beta-gallia (space group C2/m), Zn_Ga-Mg_Ga, charge -1, spin 1/2, on the Ga site with 4 O at a mean 1.84 Å and the Ga site with 6 O at a mean 2.00 Å, about C1 symmetry, nucleus: Ga with 4 O at 1.81 to 1.88 Å, 1.88 Å from the atom with the most spin | DD-PBE0 on HSE06 geometries (remark: the isotropic part lacks core polarization) | gallium-69 contact hyperfine constant -77.6 MHz | axial hyperfine coupling constant b of ⁶⁹Ga (with A∥ = a + 2b) -1.35 MHz
GaN (gallium(III) nitride), Va_N-Sn_Ga, charge +1, spin 1/2, about C1 symmetry, nucleus: Ga with 3 N at 1.92 to 1.96 Å, with the most spin | PBEsol on HSE06 geometries (remark: the isotropic part lacks core polarization) | gallium-69 contact hyperfine constant 696 MHz | axial hyperfine coupling constant b of ⁶⁹Ga (with A∥ = a + 2b) 35.2 MHz
GaAs (gallium(III) arsenide), Ga_As-Ga_As, charge 0, spin 1, about Cs symmetry, nucleus: Ga with 4 As at 2.45 to 2.47 Å, 6.13 Å from the atom with the most spin | DD-PBE0 on HSE06 geometries (remark: the ground state is unsure; the isotropic part lacks core polarization) | gallium-69 contact hyperfine constant 25.6 MHz | axial hyperfine coupling constant b of ⁶⁹Ga (with A∥ = a + 2b) 6.01 MHz